We ran r²SCAN on interstitial H in Ca5Ge3 (I4/mcm) and found that its ΔM_tot of the cell on adding one H atom is 0.00 μ_B.
We ran r²SCAN on interstitial H in KPd5As3 (Cmcm) and found that its ΔM_tot of the cell on adding one H atom is 0.00 μ_B.
We ran r²SCAN on a H_i center in CoHf2P (P21/m, No. 11) and found that its ΔM_tot of the cell on adding one H atom is 0.00 μ_B.
We ran OFR2 on a H_i center in Ni7Ti3 (C2/m, No. 12) and found that its ΔM_tot of the cell on adding one H atom is 0.00 μ_B.
We ran revTPSS on interstitial H in DyCu4Al8 (I4/mmm) (remark: 4f moments left out) and found that its ΔM_tot of the cell on adding one H atom is 0.00 μ_B.
When interstitial H in BaMg2 (P63/mmc) is calculated with r²SCAN, the ΔM_tot of the cell on adding one H atom is 0.00 μ_B.
We ran r²SCAN on a H_i center in Ag4Lu (I4/m, No. 87) and found that its ΔM_tot of the cell on adding one H atom is 0.00 μ_B.
When a H_i center in SiO2 (I-42d, No. 122) is calculated with r²SCAN, the ΔM_tot of the cell on adding one H atom is 1 μ_B.
When a H_i center in V2TaC2 (R-3m, No. 166) is calculated with r²SCAN, the ΔM_tot of the cell on adding one H atom is 0.00 μ_B.
When a H_i center in Ni4Mo (I4/m, No. 87) is calculated with r²SCAN, the ΔM_tot of the cell on adding one H atom is 0.00 μ_B.
When interstitial H in Ti4TaC4 (I4/m) is calculated with r²SCAN, the ΔM_tot of the cell on adding one H atom is 0.00 μ_B.